At the TM level, In4NPBi2 (P3m1) (pressure: 4 GPa) (remark: doubtful) shows a density of states within about 0.2 eV of the Fermi level of 0.419 states/eV per atom.
At the DFT (r2SCAN) level, Mg4PdZn2 (R-3m) shows a density of states within about 0.2 eV of the Fermi level of 0.291 states/eV per atom.